compound	case	method	remark	binding energy E_b of the gallium 2p3/2 level with respect to the vacuum level of the surface without adsorbates (calibrated to one measured line) [eV]
pristine surface of amorphous InGaZnO4	surface Ga atom (bonded to 3 O, and to C of the adsorbate; 1.9 Å below the adsorbate-free surface's top heavy atom) beside intact adsorbed hexafluorobutadiene, coverage 0.86 per nm²	PBEsol ΔSCF on r²SCAN+rVV10 geometries	its lab check passed, but had no case like this; one small patch, and a learned potential made the glass; its calibration, in a metal, may not carry over; a bond of the surface opens	1122.65